Simulation summary

When Zr$_{2}$S (P$\bar{3}$m1) is calculated with r2SCAN+rVV10, for the best-conducting or the mean polarisation (remark: above a zero of ε1 at 1.82 eV that is too damped to count), the lowest plasmon energy ħω_p (highest-conductivity or averaged polarization) is 15.42 eV.
We ran anisotropic Eliashberg theory in PBEsol on SrPd$_{2}$P$_{2}$ (I4/mmm) and found that its superconducting transition temperature from anisotropic Eliashberg theory is 0.8 K. As measured, SrPd2P2 (I4/mmm) has a superconducting temperature of 0.7 K (ThCr2Si2 type).
When Ta2Si2CN4 (P-6m2) is calculated with r2SCAN+rVV10, the largest site-resolved magnetic moment is 0.24 μ_B, the saturation magnetization is 0.00 T and the E(lowest non-FM order) − E(FM) is -10.3 meV per magnetic atom.
We ran r2SCAN+rVV10 on SmSI-type hafnium nitride chloride and found that its volumetric mass density is 7.46 g/cm³, its energy above the convex hull of competing phases is -159 meV/atom and its cohesive energy is 6.46 eV atom⁻¹.
When TaNbTe$_{4}$ (P2/m) is calculated with derived from a sum over the Fermi surface (r2SCAN on LDA's structure, without spin-orbit coupling), the mean in-plane plasma energy ħω_p is 4.41 eV.
When rock salt neodymium nitride is calculated with r2SCAN+rVV10 (remark: 4f levels left out), the calculated energy gap is 0.12 eV.
When Au$_{3}$PbBi$_{2}$ (P$\bar{6}$m2) is calculated with r2SCAN with spin-orbit coupling, the mean spin-splitting energy ⟨ΔE⟩ at E$_{F}$ (r²SCAN) is 137 meV.
When RaAc$_{2}$Te$_{3}$S$_{3}$ (C2/m) is calculated with r2SCAN+rVV10, the average volume per atom is 30.3 Å^3/atom.
We ran DFT (r2SCAN) on Ti$_{4}$MoRuB$_{4}$ (P4/m) and found that its room-temperature resistivity is 14.2 micro-ohm cm.
When RaPd2As2 (P4/mmm) is calculated with PBEsol with the coupling to phonons, the Sommerfeld coefficient is 4.44 mJ/(mol K²).
When 3R-Nb$_{2}$CS$_{2}$ is calculated with r2SCAN+rVV10, for the best-conducting or the mean polarisation, the lowest plasmon energy ħω_p (highest-conductivity or averaged polarization) is 22.14 eV.
We ran DFT (r2SCAN) on Hg$_{3}$Se (P4/mmm) and found that its net magnetic moment μ is 0.00 μ_B/atom.
When TlCuO (P21/m) is calculated with DFT (r2SCAN), the average volume per atom is 19.3 Å^3/atom.
We ran DFT-PBEsol on LaScCd$_{2}$In$_{2}$ (P3m1) and found that its average volume per atom is 24.4 Å^3/atom.
We ran DFT (r2SCAN) on SrRhAl$_{4}$Si$_{2}$ (P4/mmm) and found that its average volume per atom is 18.4 Å^3/atom.
We ran DFT (r2SCAN) on NaTl$_{2}$TaTe$_{4}$ (I$\bar{4}$2m) and found that its ε$_{inf}$ is 8.75.
When lanthanum tritelluride (LaTe$_{3}$) (Cmcm) is calculated with isotropic Eliashberg theory in PBEsol, the superconducting T$_{c}$ within the isotropic approximation to Eliashberg theory is 1.2 K.
We ran DFT (r2SCAN) on K$_{2}$PbBe$_{2}$F$_{8}$ (R$\bar{3}$m) and found that its ω$_{max}$(Γ) without LO-TO splitting is 857 cm^-1.
We ran DFT (r2SCAN) on NaZr$_{3}$TiN$_{5}$ (C2/m) and found that its shear modulus is 164.5 GPa and its Young's modulus (Y) is 399 GPa.
When CaPb$_{2}$Cl$_{6}$ (I4/mmm) is calculated with r2SCAN+rVV10, the formation enthalpy is -1.87 eV atom⁻¹.
When CaPbSn (R3m) is calculated with DFT (r2SCAN), the volumetric mass density is 6.19 g/cm³, the energy above the convex hull of competing phases is 45 meV/atom, the cohesive energy is 3.20 eV atom⁻¹ and the density of states at the Fermi level is 0.16 per eV per atom.
We ran a calculation of effective masses (r2SCAN on HSE06's structure, without spin-orbit coupling) on Sr$_{2}$BiSbO$_{6}$ (P2$_{1}$/c) and found that its m$_{h}$* along the lightest direction is 0.78 mₑ, its m$_{h}$* along the heaviest direction is 3.53 mₑ, its splitting between the top two valence bands at the VBM is 0.00 eV, its closest approach in energy of the next band to the lowest conduction band in the vicinity of the CBM is 0.08 eV, its minimum splitting between the top two valence bands near the VBM is 0.00 eV and its energy separation between the CBM and the opposite-spin conduction band edge is 0.00 eV.
We ran DFT (r2SCAN) on potassium fluoride (KF) (Cmcm) and found that its formation enthalpy is -2.88 eV atom⁻¹. In experiments on KF (Fm-3m), the formation enthalpy is -567.3 kJ/mol (298 K).
When NaGeTaO$_{5}$ (C2/c) is calculated with DFT (r2SCAN), the volumetric mass density is 5.77 g/cm³, the energy above the convex hull of competing phases is -10 meV/atom and the cohesive energy is 5.89 eV atom⁻¹.
When diiodine pentoxide (I$_{2}$O$_{5}$) (P2$_{1}$/c) is calculated with r2SCAN+rVV10, the average volume per atom is 14.9 Å^3/atom.
When Cr$_{3}$Al$_{2}$Si$_{4}$ (C2) is calculated with DFT (r2SCAN), the average volume per atom is 12.3 Å^3/atom.
When BaHgS$_{2}$ (Pmc2$_{1}$) is calculated with r2SCAN+rVV10, the formation enthalpy is -1.40 eV atom⁻¹.
When YAgS$_{2}$ (P$\bar{3}$m1) is calculated with QSGW, the calculated energy gap is 3.01 eV.
When B2 KCl (Pm-3m) is calculated with r2SCAN+rVV10, the lowest directional κ$_{L}$ at 300 K (r2SCAN, phonon BTE) is 2.59 W/m·K, the r2SCAN Boltzmann-equation mean phonon linewidth relative to frequency at 300 K is 5.5 %, the κ$_{L}$ anisotropy (max/min) at 300 K from the r²SCAN phonon BTE is 1.00, the r2SCAN BTE mean free path Λ$_{50}$ at 50% thermal conductivity accumulation at 300 K is 4.8 nm, the average LTC at 300 K excluding isotope scattering, from r2SCAN Boltzmann transport calculations is 2.62 W/m·K and the phonon thermal conductivity κ$_{ph}$ in the direction where it is highest, from the Boltzmann equation with r2SCAN at 300 K is 2.59 W/m·K.
We ran DFT (r2SCAN) on LaYB4C4 (P4/m) and found that its average volume per atom is 10.9 Å^3/atom.
We ran phonons alone in r2SCAN, at 300 K on LaPt$_{2}$B (P6$_{2}$22) and found that its electron mean free path λ (300 K) is 6.4 nm.
When Co2NiSi6 (P-3m1) is calculated with DFT (r2SCAN), the room-temperature resistivity is 8.1 micro-ohm cm.